First-principles data

Within N12, Cl2 Cs2 F4 Pt1 (I4/mmm) is found to have a volume of 24.1 Å^3/atom.
Na4Lu4Se5S3 (Cm) was studied in HSE, where its volume equals 23.8 Å^3/atom.
Within r²SCAN, Ag2 Ge1 O3 (Cmc2_1) is found to have a volume of 14.3 Å^3/atom.
OsRu8As6 (R-3) was studied in SevenNet-0 (machine-learned potential), where its volume equals 15.8 Å^3/atom.
Within GGA-PBEsol, C2 Sc1 Se2 Y3 (P3m1) is found to have a volume of 18.7 Å^3/atom.
NbSe2H (R3m) was studied in LDA, where its volume equals 16.1 Å^3/atom.
Co1 Cu5 Pt4 (P-1) was studied in r²SCAN+rVV10, where its volume equals 13.0 Å^3/atom.
Au8 Sn1 Zn2 (C2/m) was studied in r²SCAN, where its volume equals 17.6 Å^3/atom.
Within MACE-MPA-0 (machine-learned potential), Mg1 N5 Zr4 (I4/m) is found to have a volume of 11.9 Å^3/atom.
Within rSCAN, Al3 In1 O4 (Amm2) is found to have a volume of 13.9 Å^3/atom.
Within GGA-PBEsol, Al2 Ga2 S2 Se3 (Cm) is found to have a volume of 19.7 Å^3/atom.
Al1 In3 Mg8 Ru4 (Imm2) was studied in PET-OMat-S (machine-learned potential), where its volume equals 19.2 Å^3/atom.
Cs2 Ge1 Pb1 Sb2 (Cm) was studied in r²SCAN, where its volume equals 40.2 Å^3/atom.
Within r²SCAN, Pt1 Y3 (Pnma) is found to have a volume of 27.9 Å^3/atom.
Within PET-OMat-S (machine-learned potential), L12 Fe3Ni (Pm-3m) is found to have a volume of 10.4 Å^3/atom.
Within MACE-MPA-0 (machine-learned potential), Ba2 Cu2 Sc2 Se5 Te1 (Amm2) is found to have a volume of 25.7 Å^3/atom.